Calculated properties

| Crystal | Space group | System | Method | Result |
|---|---|---|---|---|
| In₂SeS | P-3m1 | free-standing 2D crystal, 3 monolayers | PBE+D3(BJ) | mean distance to the nearest neighbour 2.595 Å; height between the outermost atoms 21.72 Å; mean spacing of the layers 8.223 Å |
| (11-20)-oriented AlScN₂ surface | R-3m | t_film = 6.1 Å | DFT (PBEsol) | mean distance to the nearest neighbour 1.937 Å; distance between the film's outermost nuclei 4.659 Å; shortest distance between two atoms 1.890 Å |
| (0001)-oriented GaRu₃ surface | P6₃/mmc | t_film = 8.7 Å | DFT (PBE) | mean distance to the nearest neighbour 2.623 Å; distance between the film's outermost nuclei 6.968 Å; shortest distance between two atoms 2.592 Å |
| (11-20)-oriented ZnCdTe₂ surface | R3m | t_film = 8.8 Å | DFT (PBEsol) | mean distance to the nearest neighbour 2.638 Å; distance between the film's outermost nuclei 7.425 Å; shortest distance between two atoms 2.578 Å |
| orthorhombic SnSe | Pnma | free-standing 2D crystal, 1 ML | rev-vdW-DF2 | mean distance to the nearest neighbour 2.722 Å; height between the outermost atoms 2.803 Å; lattice constant a 4.271 Å; lattice constant b 4.341 Å |
| (0001)-oriented CdAg₃ surface | P6₃/mmc | t_film = 7.2 Å | DFT (PBEsol) | mean distance to the nearest neighbour 2.888 Å; distance between the film's outermost nuclei 5.065 Å; shortest distance between two atoms 2.884 Å |
| (001)-oriented rock salt NaBr surface | - | t_film = 8.9 Å | DFT (PBEsol) | mean distance to the nearest neighbour 2.934 Å; distance between the film's outermost nuclei 6.019 Å; shortest distance between two atoms 2.899 Å |
| (110)-oriented CsCl-type TiCo surface | - | t_film = 8.4 Å | DFT (PBE) | mean distance to the nearest neighbour 2.482 Å; distance between the film's outermost nuclei 6.409 Å; shortest distance between two atoms 2.378 Å |